Calculated properties

| Crystal | System | Functional | Remark | Reaction energy (from the free gas and the empty glass, negative if favourable) [eV] |
|---|---|---|---|---|
| glassy MgSiO₃ | reaction Si-O + HBr → Si-Br + H-O of one molecule with one Si-O bond, at one 1.66 Å bond picked for a low transition state and for a low product, with the attacked Si bonded to 4 O, and the leaving O to 1 Si and 2 Mg at angles of 93° and 115° to the bond | rev-vdW-DF2 on r2SCAN+rVV10 geometries | the same calculation in r2SCAN+rVV10 missed its lab check on reaction energies; a learned potential made the glass; other bonds change too; the search is unsure in glasses with a metal; the molecule splits at another bond first; the attacked bond doesn't fully break; counted from a lower form of the glass | 0.65 |
| amorphous silicon oxycarbide with 9% C and no H (modelled as Si42C10O64) | reaction Si-C + HBr → Si-Br + H-C of one molecule with one Si-C bond, at one 1.97 Å bond picked for a low transition state, with the attacked Si bonded to 2 O and 2 C, and the leaving C to 4 Si at angles of 84°, 104° and 129° to the bond | PBE0-D3(BJ) on r2SCAN+rVV10 geometries | the same calculation in r2SCAN+rVV10 missed its lab check on reaction energies; the glass is a bond-switching model | 0.36 |